Computed values

Cu(111) (clean surface), surface Cu atom (bonded to H and 9 Cu; level with the adsorbate-free surface's top heavy atom; one of 6 alike) beside the adsorbed product of the step SiH2* → SiH* + H* (earlier: SiH4 dissociates at its bond to H, then the fragment gives H to the face), 1.14 nm⁻² coverage
functional: r2SCAN on r2SCAN+rVV10 geometries
remark: the product may have lower forms
Bader charge of Cu (ground state): 0.07 e
Bader charge of Cu (with the core hole, counting its charge): 0.56 e
range of the initial-state Cu 2p3/2 shifts over the like atoms (highest less lowest): 0.09 eV